[r²SCAN] CuSnSb₂ [I4̄2d], neutral Vac_Sb, 32-atom host supercell: density of states within about 0.4 eV of the Fermi level = 0.506 states/eV per atom
[r²SCAN+SOC] Ti₄Fe₃Ni [Pmmm], Ta_Ti (next to 8 Fe), 1 in every 16 substituted: density of states within about 0.4 eV of the Fermi level = 0.753 states/eV per atom
[r²SCAN+D3(BJ)-ATM] Pd₄CuGaAs [P4/mmm], neutral Heᵢ, 28-atom host supercell: density of states within about 0.4 eV of the Fermi level = 0.388 states/eV per atom
[PBEsol] MnCoSb [Fm3̄m], Si_Sb (site 1 of 2), 1 in every 8 substituted: density of states within about 0.4 eV of the Fermi level = 0.435 states/eV per atom, spin polarisation near the Fermi level = 26.02 %, net spin moment of the cell = 29.04 μB, largest spin moment on one atom = 3.427 μB
[BEEF-vdW] PuPt₅ [F4̄3m], Au_Pt (6-fold site), 1 in every 20 substituted (remark: not the ground state): density of states within about 0.4 eV of the Fermi level = 1.535 states/eV per atom, spin polarisation near the Fermi level = 55.82 %, largest spin moment on one atom = 4.742 μB
[r²SCAN] Hf7C3 [R-3m], Sc substituting for Hf (site 2 of 4), 1 in 28: density of states within about 0.4 eV of the Fermi level = 0.543 states/eV per atom
[HSE06] VCoSi [P-62m], neutral Si vacancy (next to 3 Co and 6 V), 27-atom cell: density of states within about 0.4 eV of the Fermi level = 0.334 states/eV per atom, spin polarisation near the Fermi level = 4.64 %, net spin moment of the cell = 23.76 μB, largest spin moment on one atom = 1.521 μB
[r²SCAN+SOC] Nb₃Se₄ [P6₃/m]: density of states within about 0.4 eV of the Fermi level = 0.406 states/eV per atom
[LDA] CoNi3Ge2Si2 [Amm2], neutral Si vacancy (10-fold site), 32-atom cell: density of states within about 0.4 eV of the Fermi level = 0.462 states/eV per atom
[r²SCAN] Ba₂MgPd₄In₃ [P4̄m2]: density of states within about 0.4 eV of the Fermi level = 0.504 states/eV per atom
[optB88-vdW] Y₃IrRhPtZn₃ [P3], neutral Rhᵢ, 27-atom host supercell: density of states within about 0.4 eV of the Fermi level = 0.511 states/eV per atom
[PBEsol] ordered In₀.₈Al₀.₂P₀.₂Sb₀.₈ [R3m]: density of states within about 0.4 eV of the Fermi level = 0.056 states/eV per atom
[optB88-vdW] Pd3Pt2NiGe3 [Pm], Zn substituting for Pt (4-fold site), 1 in 8: density of states within about 0.4 eV of the Fermi level = 0.219 states/eV per atom
[r²SCAN] La3RhPt2In3 [P31m], Sn substituting for In, 1 in 9: density of states within about 0.4 eV of the Fermi level = 0.658 states/eV per atom
[r²SCAN] La₆RhCo [R3̄]: density of states within about 0.4 eV of the Fermi level = 1.115 states/eV per atom
[r²SCAN] Sc₈Se₃S₄ [C2/m], P_S (site 3 of 3), 1 in every 8 substituted: density of states within about 0.4 eV of the Fermi level = 0.497 states/eV per atom
[r²SCAN+rVV10] Ni3CuAl2 [Cmmm], neutral Al vacancy, 36-atom cell: density of states within about 0.4 eV of the Fermi level = 0.513 states/eV per atom
[optB88-vdW] PtCu₅ [Cm], neutral Cu_Pt, 36-atom host supercell: density of states within about 0.4 eV of the Fermi level = 0.344 states/eV per atom
[HSE06] Ti₃InN [Cmmm]: density of states within about 0.4 eV of the Fermi level = 0.483 states/eV per atom
[HSE06] Mg₆CrNiO₈ [P4/mmm], neutral Vac_O (next to 2 Cr and 4 Mg), 32-atom host supercell: density of states within about 0.4 eV of the Fermi level = 0.051 states/eV per atom, spin polarisation near the Fermi level = -21.17 %, net spin moment of the cell = 10.86 μB, largest spin moment on one atom = 3.205 μB
[MS-B86bl] SrNi₄Cu₈ [I4/mmm]: density of states within about 0.4 eV of the Fermi level = 0.631 states/eV per atom
[SOGGA] Ti₂InN [R3m]: density of states within about 0.4 eV of the Fermi level = 0.526 states/eV per atom
[HSE06] NbCrN [P4/nmm], neutral N vacancy, 24-atom cell: density of states within about 0.4 eV of the Fermi level = 0.317 states/eV per atom
[r²SCAN+D3(BJ)] GaAl3N2As2 [Pm], Sn substituting for Al (site 1 of 3), 1 in 12: density of states within about 0.4 eV of the Fermi level = 0.087 states/eV per atom